DFT results

With DFT-PBEsol, we obtain for Hf4GaPC2 (space group P-6m2) an electronic density of states near the Fermi level (within about 0.2 eV) of 0.376 states/eV per atom, a Voigt–Reuss–Hill shear modulus of 112.5 GPa, a polycrystalline Young's modulus (Hill) of 275.0 GPa, a C11 of 304.6 GPa, a C12 of 84.19 GPa and a C13 of 105.3 GPa.
With DFT (LDA), we obtain for monoclinic AgGeSeS2 (space group C2/m) (+1.5% biaxial strain in the (001) plane) an electronic density of states near the Fermi level (within about 0.2 eV) of 0.592 states/eV per atom.
With r2SCAN+SOC, we obtain for hexagonal Pt2B (space group P63/mmc) (+1.12% shear strain between [0001] and [11-20]) an electronic density of states near the Fermi level (within about 0.2 eV) of 0.546 states/eV per atom, a total energy per atom referenced to zero strain of -0.112 meV/atom and a tangential stress of -0.158 GPa.
With hybrid DFT (HSE06), we obtain for cubic RuTi3 (space group Fm-3m) (remark: doubtful: the cells may be in different spin or electronic states, so their differences needn't come from the stated change) an electronic density of states near the Fermi level (within about 0.2 eV) of 1.385 states/eV per atom and an average Fermi velocity of 3.487 10⁵ m/s.
Calculations on trigonal MoHfS3Te (space group P3m1) (+1.6% biaxial strain in the (0001) plane) with rev-vdW-DF2 yield an electronic density of states near the Fermi level (within about 0.2 eV) of 0.364 states/eV per atom, a total energy per atom referenced to zero strain of 7.040 meV/atom and a mean in-plane stress (negative in compression) of 3.194 GPa.
With DFT (r2SCAN), we obtain for PdAu2Zn2 (space group R-3m) (at 3 GPa) an electronic density of states near the Fermi level (within about 0.2 eV) of 0.207 states/eV per atom.
With DFT-PBEsol, we obtain for HfZn3 (space group P63/mmc) an electronic density of states near the Fermi level (within about 0.2 eV) of 0.407 states/eV per atom.
With HSE06+D3(BJ), we obtain for orthorhombic AgEu4As (space group Cmmm) (remark: doubtful) an electronic density of states near the Fermi level (within about 0.2 eV) of 0.468 states/eV per atom.